DFT results

When a 5-layer stack of MoS2 in AbA CaC AcA CaC AcA stacking (sites lettered from the bottom, anions in capitals) is calculated with rev-vdW-DF2 with spin-orbit coupling (remark: not checked against measurements), the theoretical band gap E_g is 0.93 eV.

We ran HSE06 on r²SCAN+rVV10 geometries on Ti-site co-substituted α-PbO₂-type TiO₂ (1 Mg + 2 Sb, 8-f.u. cell) (lowest arrangement found, stress-free, space group C2) (remark: not checked against measurements; the α-PbO2-type cell's phonons weren't tested) and found that its theoretical band gap E_g is 3.96 eV.

We ran HSE06 on r²SCAN+rVV10 geometries on polar orthorhombic (Pca21) ZrO2 with La on 6.25% of the cation sites and compensating vacancies on 1.56% of the O sites ((001) film at -1% biaxial strain, one quasi-random Zr30La2O63 cell) (remark: not checked against measurements) and found that its theoretical band gap E_g (counting any defect levels) is 4.94 eV.

We ran LDA on a zb-Zn₀.₆₇Mg₀.₃₃O supercell with Na substituted at 4.17% of the cation positions and 2.08% of the O positions emptied to compensate (stress-free, one quasi-random Zn30Mg16Na2O47 cell) (remark: the same calculation in HSE06 missed its lab check) and found that its theoretical band gap E_g (counting any defect levels) is 1.29 eV.

When perovskite SrTiO3 ((110) film at +1% biaxial strain, space group Cc) is calculated with DD-PBE0 on r²SCAN+rVV10 geometries (remark: not checked against measurements; its symmetry isn't settled), the theoretical band gap E_g is 3.42 eV.

When monoclinic (P21/c) Hf0.5Zr0.5O2 with Al on 12.5% of the cation sites, Ce on 6.25% of the cation sites and compensating vacancies on 3.12% of the O sites (stress-free, one quasi-random Hf13Zr13Al4Ce2O62 cell) is calculated with HSE06 (remark: not checked against measurements), the theoretical band gap E_g (counting any defect levels) is 3.77 eV.

We ran HSE06 on Lu-substituted m-phase ZrO₂ (P21/c) with a Lu cation fraction of 18.8% and a compensating O-vacancy fraction of 4.69% (stress-free, one quasi-random Zr26Lu6O61 cell) (remark: not checked against measurements; the monoclinic phase is strongly distorted) and found that its theoretical band gap E_g (counting any defect levels) is 5.30 eV.

We ran LDA on a superlattice of alternating (111) layers of perovskite SrTiO₃ and SrHfO₃ (3 and 1 cation planes in turn, stress-free, space group P-1) (remark: not checked against measurements) and found that its theoretical band gap E_g is 2.34 eV.

When wurtzite AlN with Y on 33.3% of the cation sites (stress-free, one quasi-random Al32Y16N48 cell, lowest unconstrained path found for polarization reversal in 48 formula units) is calculated with HSE06 on r²SCAN+rVV10 geometries, the theoretical band gap E_g (at the transition state) is 3.83 eV.

When tetragonal (P42/nmc) Hf0.5Zr0.5O2 with La on 6.25% of the cation sites and compensating vacancies on 1.56% of the O sites (clamped to the polar phase's (001) plane at -3% biaxial strain, in its own lowest orientation, one quasi-random Hf15Zr15La2O63 cell) is calculated with HSE06 on r²SCAN+rVV10 geometries (remark: not checked against measurements; the tetragonal cell is distorted, and is tetragonal only on average), the theoretical band gap E_g (counting any defect levels) is 5.66 eV.

We ran HSE06 on r²SCAN+rVV10 geometries on polar orthorhombic (Pca21) Hf0.5Zr0.5O2 with Ti on 6.25% of the cation sites ((001) film at +1% biaxial strain, one quasi-random Hf15Zr15Ti2O64 cell) (remark: not checked against measurements) and found that its theoretical band gap E_g (counting any defect levels) is 4.68 eV.

We ran HSE06 on r²SCAN+rVV10 geometries on antipolar Pbca HfO₂ co-doped with 12.5% Y and 6.25% Ge on the cation sublattice and charge-compensated by 3.12% vacancies on the O sublattice (stress-free, one quasi-random Hf26Y4Ge2O62 cell) (remark: not checked against measurements) and found that its theoretical band gap E_g (counting any defect levels) is 5.33 eV.